BaCa₂₃Sn₄O₃₂ [Cmmm, no. 65] was studied in r2SCANh, where its calculated band gap Eg equals 4.35 eV.